Simulation summary

Mg2Nb2O7 [C2/m, #12], (010) surface, outermost layer MgO2, subsurface Nb2O3 / DFT (r2SCAN) / surface energy: 0.8 J/m2
Cu2Ho2In [P4/mbm, #127], (201) surface, outermost layer Cu, subsurface Ho / DFT (r2SCAN) / surface energy: 1.2 J/m2